Relaxed structures from a DFT study of these cases:
- bis(cyclopentadienyl)cobalt adsorbed on a full inhibitor layer of acetic acid (bound by AcOH → C2H3O2* + ½ H2; 7.6 per nm²) on bare Ru(0001)
- the reaction [C2H3O2]* + CoCp2 → C5H5* + [C2H3O2]Co(C5H5)* (CoCp2 = bis(cyclopentadienyl)cobalt) at a full inhibitor layer of acetic acid (bound by AcOH → C2H3O2* + ½ H2; 7.6 per nm²) on bare Ru(0001)
- the reaction CoCp2 → Co(C5H5)* + C5H5* (CoCp2 = bis(cyclopentadienyl)cobalt) at a full inhibitor layer of acetic acid (bound by AcOH → C2H3O2* + ½ H2; 7.6 per nm²) on bare Ru(0001)
- the reaction CoCp2 → C10H9Co* + H* (by C-H scission; CoCp2 = bis(cyclopentadienyl)cobalt) at a full inhibitor layer of acetic acid (bound by AcOH → C2H3O2* + ½ H2; 7.6 per nm²) on bare Ru(0001)
- bis(cyclopentadienyl)cobalt adsorbed on a full inhibitor layer of acetic acid (bound by AcOH → C2H3O2* + ½ H2; 7.6 per nm²), less one molecule per cell, on bare Ru(0001)
- the reaction CoCp2 → C10H9Co* + H* (by C-H scission; CoCp2 = bis(cyclopentadienyl)cobalt) at a full inhibitor layer of acetic acid (bound by AcOH → C2H3O2* + ½ H2; 7.6 per nm²), less one molecule per cell, on bare Ru(0001)

They can include metastable forms and reference structures, such as a clean host or a free molecule. Learned potentials proposed many of the starting structures, and made any amorphous part.

A slab (C32CoH43O22Ru100, net moment 1 μB), relaxed in r2SCAN+rVV10 with the first 50 atoms held:
198
Lattice="13.485 0 0 -6.7425 11.6784 0 0 0 30" pbc="T T F"
Ru 0 1.557 6
Ru 2.697 1.557 6
Ru 5.394 1.557 6
Ru 8.091 1.557 6
Ru 10.788 1.557 6
Ru -1.349 3.893 6
Ru 1.348 3.893 6
Ru 4.045 3.893 6
Ru 6.742 3.893 6
Ru 9.439 3.893 6
Ru -2.697 6.229 6
Ru 0 6.229 6
Ru 2.697 6.229 6
Ru 5.394 6.229 6
Ru 8.091 6.229 6
Ru -4.046 8.564 6
Ru -1.349 8.564 6
Ru 1.348 8.564 6
Ru 4.045 8.564 6
Ru 6.742 8.564 6
Ru -5.394 10.9 6
Ru -2.697 10.9 6
Ru 0 10.9 6
Ru 2.697 10.9 6
Ru 5.394 10.9 6
Ru 1.348 0.779 8.126
Ru 4.045 0.779 8.126
Ru 6.742 0.779 8.126
Ru 9.439 0.779 8.126
Ru 12.136 0.779 8.126
Ru 0 3.114 8.126
Ru 2.697 3.114 8.126
Ru 5.394 3.114 8.126
Ru 8.091 3.114 8.126
Ru 10.788 3.114 8.126
Ru -1.349 5.45 8.126
Ru 1.348 5.45 8.126
Ru 4.045 5.45 8.126
Ru 6.742 5.45 8.126
Ru 9.439 5.45 8.126
Ru -2.697 7.786 8.126
Ru 0 7.786 8.126
Ru 2.697 7.786 8.126
Ru 5.394 7.786 8.126
Ru 8.091 7.786 8.126
Ru -4.046 10.121 8.126
Ru -1.349 10.121 8.126
Ru 1.348 10.121 8.126
Ru 4.045 10.121 8.126
Ru 6.742 10.121 8.126
Ru 0.003 1.563 10.243
Ru 4.042 3.888 10.24
Ru 6.75 3.89 10.245
Ru 5.384 6.234 10.227
Ru 1.353 8.565 10.25
Ru 4.045 8.568 10.25
Ru 2.702 1.555 10.257
Ru 5.397 1.554 10.253
Ru 8.092 1.554 10.252
Ru 10.792 1.56 10.258
Ru -1.348 3.893 10.254
Ru 1.348 3.898 10.256
Ru 9.442 3.888 10.265
Ru -2.711 6.231 10.263
Ru -0.004 6.229 10.253
Ru 2.683 6.221 10.251
Ru 8.098 6.224 10.266
Ru -4.047 8.557 10.251
Ru -1.35 8.565 10.253
Ru 6.757 8.555 10.256
Ru -5.395 10.895 10.257
Ru -2.701 10.9 10.261
Ru -0.004 10.899 10.252
Ru 2.697 10.905 10.255
Ru 5.396 10.904 10.252
Ru 1.35 0.75 12.281
Ru 4.075 0.799 12.308
Ru 6.773 0.753 12.291
Ru 9.486 0.796 12.309
Ru 12.139 0.774 12.283
Ru 0.032 3.11 12.29
Ru 2.676 3.126 12.29
Ru 5.391 3.096 12.272
Ru 8.088 3.108 12.289
Ru 10.822 3.136 12.303
Ru -1.371 5.441 12.288
Ru 4.057 5.447 12.259
Ru 6.633 5.446 12.291
Ru 1.339 5.479 12.306
Ru -2.684 7.803 12.302
Ru 0.028 7.773 12.282
Ru 2.731 7.797 12.284
Ru 5.403 7.789 12.255
Ru -4.066 10.145 12.311
Ru -1.364 10.105 12.291
Ru 1.333 10.139 12.291
Ru 4.036 10.102 12.283
Ru 6.735 10.105 12.283
Ru 9.435 5.405 12.358
Ru 8.062 7.854 12.376
H 7.971 6.292 13.143
O 5.253 5.662 14.018
O 1.347 0.558 14.333
O 6.943 0.592 14.342
O 12.02 0.701 14.323
O 5.31 2.967 14.333
O 8.047 3.212 14.338
O 0.184 7.642 14.337
O -2.493 7.967 14.336
O -1.449 9.947 14.348
O 9.777 0.848 14.394
O 4.242 0.995 14.391
O 0.235 3.073 14.353
O 2.472 3.13 14.359
O 11.034 3.295 14.384
O -1.468 5.309 14.352
O 1.276 5.687 14.389
O 2.975 7.911 14.368
C 7.691 8.176 14.373
H 5.864 9.498 14.383
O 3.913 9.94 14.357
O 1.247 10.291 14.365
O -4.119 10.404 14.391
O 9.184 5.136 14.473
C 10.916 0.779 14.931
C 4.834 1.965 14.934
C 1.348 3.073 14.934
C -1.964 4.314 14.945
C 0.721 6.678 14.94
C 3.414 8.946 14.948
C -1.976 8.955 14.921
C 6.66 8.99 14.921
C -4.736 11.346 14.946
C 0.734 11.293 14.931
C 8.532 4.181 14.979
C 5.216 5.777 15.3
H 3.386 4.71 15.389
H 9.327 7.094 15.396
C 8.484 7.753 15.46
O 6.222 6.2 15.896
C 3.952 5.414 15.99
H 3.36 6.32 16.101
C 6.819 9.086 16.327
C 11.03 0.795 16.428
C 5.01 1.972 16.426
C 1.338 3.052 16.435
C -1.982 4.383 16.445
C 0.648 6.726 16.439
C -1.972 8.96 16.42
C 3.436 8.951 16.441
C 0.733 11.339 16.43
C -4.693 11.478 16.438
C 8.299 4.153 16.464
H 6.053 2.203 16.641
H 7.225 4.111 16.634
H 2.794 0.556 16.682
H 11.64 1.652 16.712
H -2.356 5.362 16.747
H -0.335 6.365 16.74
C 8 8.321 16.658
H 4.823 11.579 16.746
H 1.082 0.14 16.803
H 7.844 0.632 16.758
H 0.507 2.448 16.793
H 2.276 2.67 16.827
H 1.21 4.075 16.79
H -0.966 4.27 16.82
H 0.732 7.756 16.776
H -2.451 8.068 16.816
H 4.349 8.433 16.759
H -0.944 9.021 16.772
H -2.497 9.849 16.768
H 3.475 9.967 16.821
H 1.337 10.54 16.85
H -0.295 11.237 16.778
H 10.058 0.849 16.914
H 4.747 1.014 16.866
H 4.396 2.761 16.862
H 8.743 3.244 16.875
H 10.881 3.605 16.872
H 1.415 6.114 16.907
H 2.582 8.421 16.851
H -4.43 10.537 16.906
H 4.178 5.015 16.977
H 8.696 5.039 16.951
H 6.345 9.829 16.953
Co 6.46 7.198 17.509
H -4.87 8.46 17.539
H 3.882 6.605 18.648
H 5.834 4.734 18.76
C 4.919 6.781 18.887
C 5.955 5.788 18.963
C 5.507 8.031 19.167
H 5.006 8.987 19.164
C 7.166 6.419 19.329
C 6.899 7.819 19.413
H 8.123 5.94 19.461
H 7.619 8.591 19.641

A slab (C32CoH43O22Ru100, net moment 0.9 μB), relaxed in r2SCAN+rVV10 with the first 50 atoms held:
198
Lattice="13.485 0 0 -6.7425 11.6784 0 0 0 30" pbc="T T F"
Ru 0 1.557 6
Ru 2.697 1.557 6
Ru 5.394 1.557 6
Ru 8.091 1.557 6
Ru 10.788 1.557 6
Ru -1.349 3.893 6
Ru 1.348 3.893 6
Ru 4.045 3.893 6
Ru 6.742 3.893 6
Ru 9.439 3.893 6
Ru -2.697 6.229 6
Ru 0 6.229 6
Ru 2.697 6.229 6
Ru 5.394 6.229 6
Ru 8.091 6.229 6
Ru -4.046 8.564 6
Ru -1.349 8.564 6
Ru 1.348 8.564 6
Ru 4.045 8.564 6
Ru 6.742 8.564 6
Ru -5.394 10.9 6
Ru -2.697 10.9 6
Ru 0 10.9 6
Ru 2.697 10.9 6
Ru 5.394 10.9 6
Ru 1.348 0.779 8.126
Ru 4.045 0.779 8.126
Ru 6.742 0.779 8.126
Ru 9.439 0.779 8.126
Ru 12.136 0.779 8.126
Ru 0 3.114 8.126
Ru 2.697 3.114 8.126
Ru 5.394 3.114 8.126
Ru 8.091 3.114 8.126
Ru 10.788 3.114 8.126
Ru -1.349 5.45 8.126
Ru 1.348 5.45 8.126
Ru 4.045 5.45 8.126
Ru 6.742 5.45 8.126
Ru 9.439 5.45 8.126
Ru -2.697 7.786 8.126
Ru 0 7.786 8.126
Ru 2.697 7.786 8.126
Ru 5.394 7.786 8.126
Ru 8.091 7.786 8.126
Ru -4.046 10.121 8.126
Ru -1.349 10.121 8.126
Ru 1.348 10.121 8.126
Ru 4.045 10.121 8.126
Ru 6.742 10.121 8.126
Ru 0.003 1.563 10.245
Ru 4.042 3.889 10.241
Ru 6.75 3.89 10.244
Ru 5.385 6.233 10.227
Ru -4.047 8.558 10.25
Ru 1.351 8.565 10.249
Ru 4.045 8.569 10.249
Ru 2.702 1.555 10.258
Ru 5.397 1.553 10.253
Ru 8.092 1.553 10.251
Ru 10.792 1.561 10.259
Ru -1.348 3.893 10.254
Ru 1.348 3.898 10.257
Ru 9.443 3.888 10.265
Ru -2.711 6.231 10.264
Ru -0.004 6.229 10.253
Ru 2.684 6.22 10.251
Ru 8.098 6.224 10.265
Ru -1.351 8.565 10.254
Ru 6.757 8.552 10.255
Ru -5.395 10.896 10.257
Ru -2.7 10.901 10.261
Ru -0.005 10.898 10.253
Ru 2.697 10.904 10.256
Ru 5.394 10.905 10.252
Ru 1.351 0.752 12.283
Ru 4.075 0.8 12.311
Ru 6.773 0.752 12.292
Ru 9.485 0.795 12.309
Ru 12.138 0.775 12.284
Ru 0.034 3.111 12.292
Ru 2.678 3.129 12.291
Ru 5.392 3.097 12.272
Ru 8.087 3.107 12.284
Ru 10.823 3.136 12.305
Ru -1.372 5.442 12.286
Ru 6.635 5.444 12.293
Ru 1.337 5.48 12.307
Ru 4.06 5.45 12.263
Ru -2.69 7.802 12.305
Ru 0.024 7.773 12.281
Ru 2.729 7.799 12.282
Ru 5.401 7.785 12.252
Ru -4.067 10.147 12.309
Ru -1.367 10.102 12.294
Ru 1.332 10.138 12.291
Ru 4.034 10.103 12.286
Ru 6.733 10.104 12.278
Ru 9.436 5.403 12.36
Ru 8.067 7.855 12.377
H 7.981 6.288 13.143
O 5.273 5.687 14.022
O 1.356 0.567 14.337
O 6.944 0.586 14.345
O 12.019 0.699 14.326
O 5.317 2.97 14.33
O 8.054 3.2 14.327
O -1.465 5.312 14.346
O 0.164 7.646 14.335
O -2.532 7.969 14.346
H 5.931 9.627 14.276
O -1.46 9.937 14.35
O 9.777 0.845 14.392
O 4.247 0.999 14.397
O 0.248 3.079 14.357
O 2.485 3.145 14.36
O 11.048 3.294 14.39
O 1.265 5.696 14.39
O 2.962 7.918 14.361
C 7.696 8.182 14.363
O 3.925 9.931 14.373
O 1.249 10.285 14.362
O -4.123 10.405 14.389
O 9.193 5.123 14.477
C 10.915 0.774 14.932
C 4.841 1.97 14.936
C 1.362 3.082 14.937
C -1.944 4.313 14.945
C 0.709 6.688 14.939
C -2.01 8.957 14.926
C 6.676 9.076 14.855
C -4.736 11.349 14.947
C 0.74 11.288 14.932
C 8.564 4.15 14.978
C 3.431 8.931 14.955
C 5.252 5.733 15.311
H 3.56 4.524 15.55
H 9.231 7.059 15.469
C 8.397 7.735 15.485
H 3.248 6.228 15.661
O 6.3 6.005 15.924
C 3.951 5.454 15.962
C 6.753 9.173 16.232
C 11.021 0.783 16.429
C 5.026 1.985 16.427
C 1.36 3.052 16.438
C -1.924 4.385 16.445
C 0.657 6.75 16.439
C -2.022 8.979 16.425
C 0.749 11.328 16.431
C -4.694 11.466 16.441
C 8.403 4.057 16.467
C 3.474 8.89 16.451
H 6.075 2.191 16.63
H 2.814 0.519 16.695
H 11.613 1.65 16.722
H 7.341 3.984 16.692
H 4.338 8.286 16.75
C 7.833 8.306 16.671
H 4.833 11.577 16.744
H 1.09 0.15 16.807
H 7.811 0.638 16.762
H 0.509 2.48 16.799
H 2.285 2.629 16.818
H 8.889 3.143 16.813
H 1.28 4.078 16.802
H -0.894 4.311 16.788
H -2.322 5.353 16.754
H -0.316 6.384 16.762
H 0.737 7.785 16.761
H -2.6 8.148 16.822
H 2.58 8.421 16.849
H -0.996 8.927 16.787
H -2.446 9.924 16.761
H 1.399 10.56 16.84
H -0.269 11.167 16.787
H 10.047 0.812 16.911
H 4.745 1.037 16.879
H 4.438 2.795 16.862
H 10.979 3.591 16.895
H 1.441 6.153 16.9
H 6.174 9.827 16.867
H 3.598 9.887 16.862
H -4.454 10.514 16.897
H 8.809 4.93 16.971
H 4.053 5.415 17.042
H 8.455 8.553 17.527
Co 6.625 6.919 17.576
H 5.421 4.603 18.739
H 4.052 6.927 18.866
C 5.835 5.57 18.991
C 5.11 6.801 19.035
C 7.193 5.817 19.311
C 6.041 7.826 19.329
H 7.981 5.082 19.363
H 5.826 8.881 19.414
C 7.33 7.218 19.485
H 8.249 7.741 19.707

A slab (C32CoH43O22Ru100, net moment 1.9 μB), relaxed in r2SCAN+rVV10 with the first 50 atoms held:
198
Lattice="13.485 0 0 -6.7425 11.6784 0 0 0 30" pbc="T T F"
Ru 0 1.557 6
Ru 2.697 1.557 6
Ru 5.394 1.557 6
Ru 8.091 1.557 6
Ru 10.788 1.557 6
Ru -1.349 3.893 6
Ru 1.348 3.893 6
Ru 4.045 3.893 6
Ru 6.742 3.893 6
Ru 9.439 3.893 6
Ru -2.697 6.229 6
Ru 0 6.229 6
Ru 2.697 6.229 6
Ru 5.394 6.229 6
Ru 8.091 6.229 6
Ru -4.046 8.564 6
Ru -1.349 8.564 6
Ru 1.348 8.564 6
Ru 4.045 8.564 6
Ru 6.742 8.564 6
Ru -5.394 10.9 6
Ru -2.697 10.9 6
Ru 0 10.9 6
Ru 2.697 10.9 6
Ru 5.394 10.9 6
Ru 1.348 0.779 8.126
Ru 4.045 0.779 8.126
Ru 6.742 0.779 8.126
Ru 9.439 0.779 8.126
Ru 12.136 0.779 8.126
Ru 0 3.114 8.126
Ru 2.697 3.114 8.126
Ru 5.394 3.114 8.126
Ru 8.091 3.114 8.126
Ru 10.788 3.114 8.126
Ru -1.349 5.45 8.126
Ru 1.348 5.45 8.126
Ru 4.045 5.45 8.126
Ru 6.742 5.45 8.126
Ru 9.439 5.45 8.126
Ru -2.697 7.786 8.126
Ru 0 7.786 8.126
Ru 2.697 7.786 8.126
Ru 5.394 7.786 8.126
Ru 8.091 7.786 8.126
Ru -4.046 10.121 8.126
Ru -1.349 10.121 8.126
Ru 1.348 10.121 8.126
Ru 4.045 10.121 8.126
Ru 6.742 10.121 8.126
Ru 5.399 1.552 10.246
Ru 8.093 1.555 10.248
Ru 4.046 3.89 10.235
Ru 6.756 3.894 10.243
Ru -0.006 6.229 10.25
Ru 2.688 6.224 10.235
Ru 5.389 6.22 10.232
Ru 1.348 8.566 10.244
Ru 4.039 8.569 10.233
Ru 6.76 8.572 10.247
Ru 2.695 10.906 10.25
Ru 2.699 1.55 10.257
Ru 0.002 1.56 10.252
Ru 10.795 1.56 10.261
Ru -1.346 3.893 10.258
Ru 1.35 3.893 10.251
Ru 9.446 3.889 10.264
Ru -2.705 6.23 10.255
Ru 8.095 6.24 10.269
Ru -4.05 8.559 10.267
Ru -1.354 8.565 10.258
Ru -5.405 10.893 10.268
Ru -2.701 10.897 10.262
Ru -0.007 10.896 10.252
Ru 5.408 10.9 10.265
Ru 5.405 7.787 12.237
Ru 1.349 0.752 12.296
Ru 4.089 0.8 12.296
Ru 6.777 0.753 12.283
Ru 9.481 0.796 12.299
Ru 12.141 0.776 12.3
Ru 0.044 3.111 12.298
Ru 2.688 3.122 12.282
Ru 5.401 3.097 12.257
Ru 8.105 3.113 12.288
Ru 10.827 3.137 12.307
Ru -1.369 5.447 12.285
Ru 4.042 5.449 12.257
Ru 6.683 5.442 12.289
Ru 9.406 5.436 12.315
Ru 1.336 5.477 12.286
Ru -2.703 7.795 12.309
Ru 0.024 7.77 12.282
Ru 2.727 7.793 12.269
Ru -1.366 10.094 12.302
Ru 1.326 10.135 12.286
Ru 4.014 10.098 12.277
Ru -4.065 10.156 12.322
Ru 8.088 7.81 12.353
Ru 6.735 10.083 12.357
H 5.567 7.743 14.09
C 6.522 8.376 14.141
O 6.964 0.595 14.336
O 5.386 2.951 14.291
O 2.539 3.165 14.347
O 8.159 3.222 14.348
O -1.443 5.329 14.34
O 4.109 5.454 14.298
O 0.177 7.623 14.337
O 2.916 7.892 14.347
O 3.79 9.939 14.343
O 1.461 0.647 14.363
O 11.982 0.759 14.357
O 9.739 0.869 14.37
O 4.328 0.991 14.375
O 0.297 3.11 14.362
O 11.048 3.323 14.396
O 9.176 5.223 14.392
O 6.344 5.386 14.378
O 1.296 5.685 14.354
O -2.586 7.948 14.366
O -1.432 9.876 14.362
O 1.222 10.273 14.36
O -4.005 10.496 14.375
H 7.939 6.687 14.61
C 7.718 7.734 14.665
C 6.407 9.641 14.814
H 5.581 10.316 14.766
C 10.864 0.828 14.938
C 4.936 1.953 14.909
C 1.422 3.136 14.93
C 8.6 4.236 14.942
C -1.898 4.323 14.944
C 5.201 5.386 14.918
C 0.793 6.69 14.919
C -1.963 8.885 14.935
C 3.401 8.895 14.931
C 0.743 11.29 14.926
C -4.528 11.493 14.939
C 8.205 8.528 15.759
C 7.342 9.66 15.877
H -4.287 8.428 16.164
C 2.483 0.067 16.398
C 10.889 0.814 16.44
C 5.189 1.977 16.391
C 1.431 3.18 16.431
C 8.456 4.265 16.436
C -1.801 4.369 16.441
C 5.108 5.422 16.409
C 0.927 6.808 16.411
C -1.83 8.818 16.43
C 3.604 8.811 16.416
C 0.765 11.341 16.425
H 3.249 0.824 16.468
H 6.21 2.323 16.537
H -6.013 10.521 16.496
H 7.506 3.818 16.71
H 1.299 4.216 16.739
H -0.769 4.561 16.716
H 4.083 5.227 16.722
H 5.408 6.424 16.749
H 1.08 7.852 16.674
H -0.78 8.927 16.691
H 4.606 9.168 16.668
H 7.826 0.651 16.753
H 5.075 1 16.846
H 11.863 1.142 16.799
H 10.094 1.442 16.839
H 0.608 2.591 16.833
H 2.379 2.828 16.824
H -2.408 5.2 16.806
H 8.521 5.285 16.814
H 1.766 6.213 16.765
H 3.48 7.789 16.761
H -2.211 7.871 16.809
H 1.422 10.58 16.832
H -0.244 11.162 16.794
H 3.976 11.47 16.781
H 1.593 0.462 16.884
H 4.515 2.688 16.871
H 11.36 3.439 16.897
H 9.243 3.66 16.885
H 5.794 4.722 16.874
H 0.008 6.473 16.892
H 2.893 9.45 16.938
H -2.374 9.645 16.889
H -3.928 10.845 16.906
Co 6.889 8.224 17.283
H 7.159 5.835 18.894
C 7.086 6.909 18.972
H -4.262 7.552 19.003
C 5.878 7.659 19.041
C 8.176 7.815 19.044
H 4.877 7.253 19.061
C 6.231 9.04 19.148
C 7.647 9.127 19.152
H 5.544 9.869 19.239
H -5.262 10.039 19.194

A slab (C32CoH43O22Ru100, net moment 1.2 μB), relaxed in r2SCAN+rVV10 with the first 50 atoms held:
198
Lattice="13.485 0 0 -6.7425 11.6784 0 0 0 30" pbc="T T F"
Ru 0 1.557 6
Ru 2.697 1.557 6
Ru 5.394 1.557 6
Ru 8.091 1.557 6
Ru 10.788 1.557 6
Ru -1.349 3.893 6
Ru 1.348 3.893 6
Ru 4.045 3.893 6
Ru 6.742 3.893 6
Ru 9.439 3.893 6
Ru -2.697 6.229 6
Ru 0 6.229 6
Ru 2.697 6.229 6
Ru 5.394 6.229 6
Ru 8.091 6.229 6
Ru -4.046 8.564 6
Ru -1.349 8.564 6
Ru 1.348 8.564 6
Ru 4.045 8.564 6
Ru 6.742 8.564 6
Ru -5.394 10.9 6
Ru -2.697 10.9 6
Ru 0 10.9 6
Ru 2.697 10.9 6
Ru 5.394 10.9 6
Ru 1.348 0.779 8.126
Ru 4.045 0.779 8.126
Ru 6.742 0.779 8.126
Ru 9.439 0.779 8.126
Ru 12.136 0.779 8.126
Ru 0 3.114 8.126
Ru 2.697 3.114 8.126
Ru 5.394 3.114 8.126
Ru 8.091 3.114 8.126
Ru 10.788 3.114 8.126
Ru -1.349 5.45 8.126
Ru 1.348 5.45 8.126
Ru 4.045 5.45 8.126
Ru 6.742 5.45 8.126
Ru 9.439 5.45 8.126
Ru -2.697 7.786 8.126
Ru 0 7.786 8.126
Ru 2.697 7.786 8.126
Ru 5.394 7.786 8.126
Ru 8.091 7.786 8.126
Ru -4.046 10.121 8.126
Ru -1.349 10.121 8.126
Ru 1.348 10.121 8.126
Ru 4.045 10.121 8.126
Ru 6.742 10.121 8.126
Ru 8.092 1.548 10.246
Ru 0.002 1.563 10.241
Ru 6.741 3.884 10.235
Ru 5.378 6.223 10.241
Ru 8.103 6.23 10.25
Ru 4.042 8.564 10.243
Ru 6.757 8.56 10.244
Ru 5.393 10.898 10.243
Ru 2.703 1.563 10.263
Ru 5.394 1.561 10.258
Ru 10.79 1.554 10.254
Ru -1.347 3.893 10.252
Ru 1.353 3.901 10.262
Ru 4.047 3.9 10.269
Ru 9.442 3.885 10.252
Ru -2.708 6.229 10.262
Ru 0.002 6.228 10.258
Ru 2.704 6.22 10.278
Ru -4.041 8.56 10.252
Ru -1.353 8.561 10.257
Ru 1.351 8.564 10.253
Ru -5.394 10.899 10.25
Ru -2.702 10.901 10.26
Ru -0.009 10.897 10.253
Ru 2.696 10.9 10.258
Ru 6.729 5.466 12.25
Ru 1.344 0.755 12.276
Ru 4.067 0.801 12.308
Ru 6.763 0.754 12.285
Ru 9.481 0.786 12.309
Ru 12.136 0.76 12.276
Ru 0.027 3.109 12.284
Ru 2.671 3.132 12.311
Ru 5.397 3.108 12.294
Ru 8.084 3.097 12.264
Ru 10.819 3.123 12.291
Ru -1.374 5.438 12.286
Ru 9.408 5.393 12.316
Ru 1.333 5.481 12.319
Ru -2.699 7.797 12.309
Ru 0.017 7.774 12.284
Ru 2.715 7.808 12.3
Ru 5.428 7.838 12.253
Ru 8.105 7.786 12.342
Ru -4.085 10.141 12.3
Ru -1.379 10.098 12.295
Ru 1.319 10.141 12.291
Ru 4.04 10.095 12.294
Ru 6.734 10.111 12.261
Ru 4.064 5.448 12.361
C 6.861 6.917 14.027
H 6.666 5.802 14.139
O 1.324 0.563 14.339
O 6.889 0.597 14.336
O 12.014 0.672 14.327
O 5.319 2.93 14.342
O 0.203 3.075 14.335
O 8.056 3.093 14.308
O 0.084 7.631 14.331
O 9.77 0.831 14.396
O 4.19 0.989 14.395
O 2.441 3.133 14.402
O 11.018 3.263 14.369
O 9.126 5.048 14.415
O -1.526 5.295 14.351
O 1.203 5.69 14.414
C 5.761 7.811 14.388
O -2.606 7.976 14.384
O 2.753 8.008 14.39
O -1.512 9.935 14.357
O 3.87 9.944 14.372
O 1.189 10.298 14.369
O -4.205 10.367 14.383
O 4.191 5.407 14.503
H 4.76 7.426 14.477
C 8.051 7.45 14.645
H 8.984 6.941 14.763
C 10.908 0.76 14.931
C 4.78 1.963 14.94
C 1.306 3.051 14.94
C 8.511 4.076 14.941
C -2.011 4.292 14.936
C 0.588 6.652 14.944
C -2.081 8.975 14.943
C -4.795 11.328 14.941
C 0.65 11.288 14.932
C 3.242 9.024 14.958
C 6.272 8.733 15.378
C 7.646 8.478 15.544
C 4.546 5.531 15.695
H 5.753 9.613 15.728
O 5.734 5.769 16.098
H -5.137 9.088 16.072
H 2.623 4.91 16.326
C 11.018 0.787 16.431
C 4.866 2.012 16.439
C 1.212 2.924 16.436
C 8.252 4.065 16.419
C -2.072 4.361 16.437
C 0.369 6.67 16.431
C -2.121 9.038 16.444
C 0.576 11.315 16.43
C -4.825 11.4 16.442
C 3.193 9.072 16.457
H 7.173 4.137 16.554
H -0.703 6.594 16.598
H 11.643 1.634 16.71
H 0.487 2.147 16.675
H 5.912 2.132 16.72
H -2.489 5.326 16.725
C 3.476 5.424 16.745
H -0.468 11.407 16.721
H 7.845 0.52 16.795
H 2.318 0.679 16.758
H 4.327 2.891 16.793
H 8.593 3.116 16.836
H 10.804 3.561 16.843
H -1.068 4.289 16.847
H 0.694 7.625 16.839
H -2.853 8.335 16.843
H 4.072 8.549 16.845
H 2.305 8.572 16.827
H -1.135 8.794 16.835
H -2.349 10.055 16.756
H 3.219 10.099 16.809
H -5.863 11.344 16.78
H 4.786 11.562 16.767
H 10.045 0.867 16.911
H 4.457 1.114 16.897
H 2.175 2.704 16.885
H 0.849 3.862 16.853
H 8.727 4.903 16.921
H 0.88 5.864 16.944
H 0.997 10.416 16.867
H -4.246 10.605 16.898
H 3.169 6.436 17.015
Co 6.601 7.331 17.01
H 3.853 4.937 17.646
H -5.148 9.155 18.38
C 7.593 8.39 18.539
C 6.18 8.608 18.641
H 5.679 9.561 18.557
H 8.815 6.532 18.677
C 7.845 7.005 18.703
C 6.596 6.36 18.879
C 5.568 7.358 18.861
H 6.439 5.296 18.973
H 4.509 7.177 18.962
